First-principles data

MgCr5S8 (I-4m2) by r2SCAN+U and HSE06 → largest longitudinal e 0.13 C/m², largest longitudinal d 1.5 pC/N, largest shear d 5.9 pC/N, size of hydrostatic d 0.0 pC/N, largest longitudinal g 15.6 mV m/N, largest thickness coupling k2 0.1 %
hexagonal BaAgSb (P-6m2) by r2SCAN+rVV10 and r2SCAN → largest longitudinal e 0.01 C/m², largest longitudinal d 0.1 pC/N, largest shear d 0.2 pC/N, size of hydrostatic d 0.0 pC/N, largest longitudinal g 0.7 mV m/N, largest thickness coupling k2 0.0 %
hexagonal ZnS (P63mc) by r2SCAN → largest longitudinal e 0.16 C/m², largest longitudinal d 1.6 pC/N, largest shear d 2.5 pC/N, size of hydrostatic d 0.0 pC/N, largest longitudinal g 20.5 mV m/N, largest thickness coupling k2 0.2 %
cinnabar (HgS) (P3221) by r2SCAN+rVV10 and r2SCAN → largest longitudinal e 0.28 C/m², largest longitudinal d 17.7 pC/N, largest shear d 40.1 pC/N, size of hydrostatic d 0.0 pC/N, largest longitudinal g 121 mV m/N, largest thickness coupling k2 1.4 %
tetragonal MgCd2ZnTe4 (I-4) by r2SCAN+rVV10 and r2SCAN → largest longitudinal e 0.10 C/m², largest longitudinal d 2.2 pC/N, largest shear d 4.1 pC/N, size of hydrostatic d 0.0 pC/N, largest longitudinal g 26.2 mV m/N, largest thickness coupling k2 0.1 %
BiAlO3 (Pmc21) by r2SCAN → largest longitudinal e 4.50 C/m², largest longitudinal d 36.4 pC/N, largest shear d 60.2 pC/N, size of hydrostatic d 32.4 pC/N, largest longitudinal g 139 mV m/N, largest thickness coupling k2 33.6 %
Ba2MgAsP (Cmc21) by r2SCAN+rVV10 and r2SCAN → largest longitudinal e 0.45 C/m², largest longitudinal d 15.8 pC/N, largest shear d 25.5 pC/N, size of hydrostatic d 1.2 pC/N, largest longitudinal g 106 mV m/N, largest thickness coupling k2 2.5 %
tetragonal Zr4O5N2 (I4cm) by r2SCAN → largest longitudinal e 0.21 C/m², largest longitudinal d 0.9 pC/N, largest shear d 2.3 pC/N, size of hydrostatic d 0.3 pC/N, largest longitudinal g 3.9 mV m/N, largest thickness coupling k2 0.1 %
tetragonal GeMoO4 (I41md) by r2SCAN+U and HSE06 → largest longitudinal e 0.23 C/m², largest longitudinal d 1.0 pC/N, largest shear d 2.5 pC/N, size of hydrostatic d 0.0 pC/N, largest longitudinal g 6.2 mV m/N, largest thickness coupling k2 0.1 %
orthorhombic CdSeO4 (Pmn21) by r2SCAN → largest longitudinal e 0.86 C/m², largest longitudinal d 18.0 pC/N, largest shear d 34.8 pC/N, size of hydrostatic d 13.1 pC/N, largest longitudinal g 178 mV m/N, largest thickness coupling k2 11.7 %
half-Heusler HfPdSn (F-43m) by r2SCAN → largest longitudinal e 0.15 C/m², largest longitudinal d 1.0 pC/N, largest shear d 1.7 pC/N, size of hydrostatic d 0.0 pC/N, largest longitudinal g 5.3 mV m/N, largest thickness coupling k2 0.1 %
triclinic NiV3O8 (P1) by r2SCAN+U and HSE06 → largest longitudinal e 1.28 C/m², largest longitudinal d 5.7 pC/N, largest shear d 8.0 pC/N, size of hydrostatic d 4.6 pC/N, largest longitudinal g 18.5 mV m/N, largest thickness coupling k2 2.0 %
trigonal LaPtSbO6 (P312) by r2SCAN → largest longitudinal e 0.33 C/m², largest longitudinal d 3.7 pC/N, largest shear d 8.1 pC/N, size of hydrostatic d 0.0 pC/N, largest longitudinal g 29.8 mV m/N, largest thickness coupling k2 0.3 %
monoclinic BaFe2S3 (Pm) by r2SCAN and PBEsol+U → largest longitudinal e 0.08 C/m², size of hydrostatic d 0.6 pC/N, largest longitudinal g 15.6 mV m/N, largest thickness coupling k2 0.1 %, largest shear thickness coupling k2 0.3 %, largest clamped film e31f 0.09 C/m²
orthorhombic MgP2 (Pna21) by r2SCAN → largest longitudinal e 0.14 C/m², largest longitudinal d 2.3 pC/N, largest shear d 4.2 pC/N, size of hydrostatic d 0.9 pC/N, largest longitudinal g 31.4 mV m/N, largest thickness coupling k2 0.3 %
Ga-1212 (Sr2YCu2GaO7) by r2SCAN and HSE06 → largest longitudinal e 0.66 C/m², largest longitudinal d 3.1 pC/N, largest shear d 5.1 pC/N, size of hydrostatic d 0.7 pC/N, largest longitudinal g 21.4 mV m/N, largest thickness coupling k2 1.1 %
monoclinic Cu2ZnSiTeS3 (Cm) by r2SCAN → largest longitudinal e 0.14 C/m², largest longitudinal d 1.8 pC/N, largest shear d 2.4 pC/N, size of hydrostatic d 0.6 pC/N, largest longitudinal g 21.0 mV m/N, largest thickness coupling k2 0.2 %
AgAl3As2Te2 (P-4m2) by r2SCAN+rVV10 and r2SCAN → largest longitudinal e 0.03 C/m², largest longitudinal d 0.4 pC/N, largest shear d 1.3 pC/N, size of hydrostatic d 0.0 pC/N, largest longitudinal g 4.4 mV m/N, largest thickness coupling k2 0.0 %
orthorhombic Cr2ZrO8 (Pmn21) by r2SCAN → largest longitudinal e 0.15 C/m², largest longitudinal d 4.5 pC/N, largest shear d 8.3 pC/N, size of hydrostatic d 0.5 pC/N, largest longitudinal g 35.9 mV m/N, largest thickness coupling k2 0.7 %
MgZrWO6 (P42nm) by r2SCAN → largest longitudinal e 0.37 C/m², largest longitudinal d 1.6 pC/N, largest shear d 3.7 pC/N, size of hydrostatic d 1.0 pC/N, largest longitudinal g 4.8 mV m/N, largest thickness coupling k2 0.1 %
LiZnSb (F-43m) by r2SCAN → largest longitudinal e 0.81 C/m², largest longitudinal d 10.8 pC/N, largest shear d 18.7 pC/N, size of hydrostatic d 0.0 pC/N, largest longitudinal g 62.0 mV m/N, largest thickness coupling k2 4.0 %
tetragonal MgHgSi2As4 (I-4) by r2SCAN → largest longitudinal e 0.09 C/m², largest longitudinal d 1.1 pC/N, largest shear d 3.8 pC/N, size of hydrostatic d 0.0 pC/N, largest longitudinal g 8.6 mV m/N, largest thickness coupling k2 0.1 %
Al2SbAs (P-4m2) by r2SCAN+rVV10 and r2SCAN → largest longitudinal e 0.10 C/m², largest longitudinal d 1.0 pC/N, largest shear d 1.8 pC/N, size of hydrostatic d 0.0 pC/N, largest longitudinal g 10.3 mV m/N, largest thickness coupling k2 0.1 %
orthorhombic LaMg2TaN4 (Pmn21) by r2SCAN → largest longitudinal e 1.09 C/m², largest longitudinal d 13.0 pC/N, largest shear d 17.5 pC/N, size of hydrostatic d 0.8 pC/N, largest longitudinal g 88.2 mV m/N, largest thickness coupling k2 5.2 %
monoclinic PbGe4O9 (C2) by r2SCAN → largest longitudinal e 1.41 C/m², largest longitudinal d 16.2 pC/N, largest shear d 34.5 pC/N, size of hydrostatic d 7.9 pC/N, largest longitudinal g 101 mV m/N, largest thickness coupling k2 8.9 %
tetragonal CuInGeS4 (I-4) by r2SCAN → largest longitudinal e 0.25 C/m², largest longitudinal d 4.7 pC/N, largest shear d 15.0 pC/N, size of hydrostatic d 0.0 pC/N, largest longitudinal g 54.8 mV m/N, largest thickness coupling k2 0.9 %
tetragonal MgZn2BeO4 (I-42m) by r2SCAN → largest longitudinal e 0.84 C/m², largest longitudinal d 4.6 pC/N, largest shear d 10.5 pC/N, size of hydrostatic d 0.0 pC/N, largest longitudinal g 61.9 mV m/N, largest thickness coupling k2 3.5 %
trigonal ordered Cd0.5Zn0.5S (P3m1) by r2SCAN → largest longitudinal e 0.34 C/m², largest longitudinal d 7.5 pC/N, largest shear d 13.5 pC/N, size of hydrostatic d 1.1 pC/N, largest longitudinal g 91.5 mV m/N, largest thickness coupling k2 1.5 %
triclinic MgHfV2O6 (P1) by r2SCAN+U and HSE06 → largest longitudinal e 0.66 C/m², largest longitudinal d 3.2 pC/N, largest shear d 6.2 pC/N, size of hydrostatic d 1.4 pC/N, largest longitudinal g 24.9 mV m/N, largest thickness coupling k2 1.2 %
orthorhombic ordered CdTe0.75Se0.25 (Pmm2) by r2SCAN+rVV10 and r2SCAN → largest longitudinal e 0.14 C/m², largest longitudinal d 3.4 pC/N, largest shear d 6.0 pC/N, size of hydrostatic d 0.1 pC/N, largest longitudinal g 36.4 mV m/N, largest thickness coupling k2 0.3 %
monoclinic La2BiO5 (C2) by r2SCAN → largest longitudinal e 0.60 C/m², largest longitudinal d 7.4 pC/N, size of hydrostatic d 1.9 pC/N, largest longitudinal g 55.2 mV m/N, largest thickness coupling k2 2.3 %, largest shear thickness coupling k2 1.7 %
Cu2MnGeS4 (I-42m) by r2SCAN and HSE06 → largest longitudinal e 0.15 C/m², largest longitudinal d 1.8 pC/N, largest shear d 3.3 pC/N, size of hydrostatic d 0.0 pC/N, largest longitudinal g 22.8 mV m/N, largest thickness coupling k2 0.2 %